Computed values

| Formula | System | Functional | Remark | Fraction of the surface covered by the molecules' van der Waals spheres | Diameter of the widest opening [Å] | Mean height of the molecules' top atoms above the surface [Å] |
|---|---|---|---|---|---|---|
| amorphous Al2O3 with 7.2 OH/nm² | inhibitor layer of chlorotrimethylsilane (bound by SiMe3Cl + H* → SiC3H9* + HCl), 1.11 nm² surface unit cell, packing density 0.9 molecules/nm² | r2SCAN+rVV10 | one patch of a glass that a learned potential made; the slab has a lower form | 0.26 | 8.4 | 3.7 |
| clean Ru(0001) | inhibitor layer of butanethiol (bound by BuSH → C4H9S* + ½ H2), 1.57 nm² surface unit cell, packing density 0.6 molecules/nm² | r2SCAN+rVV10 | - | 0.20 | 9.0 | 4.8 |
| bare Cu(111) | inhibitor layer of imidazole (bound by imidazole → C3H3N2* + ½ H2), 1.48 nm² cell, 0.7 molecules per nm² | r2SCAN+rVV10 | - | 0.13 | 10.2 | 4.9 |
| clean Mo(110) | inhibitor layer of diethyl sulfide (bound by Et2S → C2H5S* + C2H5*), 1.54 nm² surface unit cell, packing density 0.7 molecules/nm² | r2SCAN+rVV10 | - | 0.24 | 8.1 | 5.1 |
| amorphous HfO2 with 6.7 OH per nm² | inhibitor layer of butyl(dimethylamino)dimethylsilane (bound by SiMe2(nBu)(NMe2) + H* → SiC6H15* + C2H7N), 1.19 nm² cell, 0.8 molecules per nm² | r2SCAN+rVV10 | one patch of a glass that a learned potential made | 0.39 | 6.4 | 4.3 |
| clean W(110) | inhibitor layer of thiophene (bound by thiophene → C4H4S*), 1.48 nm² surface unit cell, packing density 0.7 molecules/nm² | r2SCAN+rVV10 | - | 0.22 | 8.6 | 3.0 |
| hydroxylated α-cristobalite SiO2(101) (4.9 single silanols/nm²) | inhibitor layer of (dimethylamino)trimethylsilane (bound by SiMe3(NMe2) + H* → SiC3H9* + C2H7N), 1.63 nm² surface unit cell, packing density 0.6 molecules/nm² | r2SCAN+rVV10 | - | 0.20 | 10.2 | 3.3 |
| bare TiN(100) | inhibitor layer of butylphosphonic acid (bound by BuPO3H2 → PC4H10O3* + ½ H2), 1.78 nm² cell, 0.6 molecules per nm² | r2SCAN+rVV10 | its electronic state is in doubt | 0.22 | 10.3 | 4.8 |